{"formula": "C54 titanium digermanide", "xc": "r2SCAN", "ħω_p,a [eV]": 5.1, "ω_p (E ∥ b) [eV]": 5.0, "plasma frequency ω_p along c [eV]": 4.9}
{"formula": "AgV2O6 (silver vanadium oxide)", "sg": "P-1", "case": "at 600 K", "xc": "r2SCAN", "median velocity of phonons carrying heat along the best-conducting direction [km s⁻¹]": 2.4, "median relaxation time τ of the heat carriers in the direction of maximum thermal conductivity [ps]": 1.0}